- Be1 Bi2 Cs2 K2 in R-3m, no. 166: DFT (PBEsol) theoretical E_g^dir 0.601 eV